DFT results

* Au2CuSn4 (space group R-3m): DFT-PBEsol formation energy -0.1 eV per atom
* orthorhombic CaCu4P2 (space group Cmmm): DFT-PBEsol V/N 14 Å³ per atom
* C18H14O2S2 (space group P-1), at 2 GPa: HISS calculated energy gap 1.3 eV
* hexagonal CHCl3 (space group P63), at 3 gigapascals: HSE06+D3 V/N 18 Å³ per atom
* trigonal BiFe2F9 (space group P321): PET-OMat-S (machine-learned potential) (remark: not the ground state; doubtful: it relaxed to a cell whose proportions differ from the given one's by over 8%) V/N 16 Å³ per atom
* PtNi4 (space group I4/mmm), spins ferromagnetic: DFT-HSE06 (remark: doubtful: the cell isn't fully relaxed) V/N 12 Å³ per atom
* orthorhombic Ca3LuNP2 (space group Immm): r2SCAN+rVV10 conduction-band effective mass 0.25 m₀
* tetragonal OsO4 (space group I-42m), at 1 gigapascals: rev-vdW-DF2 calculated energy gap 2.9 eV